Calculated properties

Compound	Symmetry	System	Functional	Remark	Electron band mass [m_0]
tetragonal InAl4Sb4As	No. 82	-	HSE06	doubtful	0.30
hexagonal BN	-	-	GFN1-xTB (tight binding)	-	0.71
inverse spinel Mg2TiO4	No. 74	biaxially strained by +3% in the (001) plane	PBEsol	-	1.63
monoclinic BaSrBi4O12	No. 12	biaxially strained by +0.8% in the (001) plane	mBJ	-	0.65
rhombohedral Na4BaAs2	No. 166	-	PBEsol	-	0.08
trigonal NiPtO4	No. 164	-3% uniaxial strain parallel to [0001]	HSE06	-	1.09
GaAlSe2	P-6m2	-3% biaxial strain in the (0001) plane	r2SCAN+D3(BJ)	doubtful	0.61
tetragonal NaCd2GaO4	No. 121	-	PBEsol	-	0.19
vacancy-ordered double perovskite Rb2PtCl6	Fm-3m	+0.5% biaxial strain in the (001) plane	PBEsol	doubtful	0.70
tetragonal SrAgAsS4	No. 82	-	MVS	-	3.98
orthorhombic Cs3Na6SbAs2O12	No. 23	[010]–[001] shear strain: +3%	PBEsol	-	0.49
monoclinic ordered GeS1.5Se0.5	No. 6	-	N12	doubtful: the gap is so narrow that the bands may be inverted	0.47